cyclo[CH₂CH₂CH₂CH₂CH₂CH]* to cyclo[CH₂CH₂CH₂CH₂CHCH]* + H* over Si-terminated C54-TiSi₂(111); RPBE//rev-vdW-DF2 (remark: not checked against measurements); reaction energy (each species adsorbed separately): 0.62 eV
the reaction Ti(CH3CH(CH3)O)(NH)* → Ti(CH3CH(CH3)O)N* + H* on N/Ti-terminated TiN(100); rev-vdW-DF2 (remark: this method puts whole depositions too far uphill); reaction energy (each species adsorbed separately): 1.04 eV
the reaction Al(CH3)Cl2* → Al(CH3)Cl* + Cl* on Ni(111); rev-vdW-DF2 (remark: this method puts whole depositions too far uphill; a bond is so stretched that an adsorbate may be little more than its pieces); reaction energy (each species adsorbed separately): -0.17 eV
clean (110) facet of Mo, reaction Hf(MeCp)2Me(OMe) → Hf(MeCp)2Me* + OMe* (Hf(MeCp)2Me(OMe) = methoxo(methyl)bis(methylcyclopentadienyl)hafnium), 1.12 nm² periodic slab model; optB88-vdW//r2SCAN+rVV10 (remark: not checked against measurements; other bonds change too); reaction energy (from the separated reactants to the adsorbed products, with the surface annealed): -2.46 eV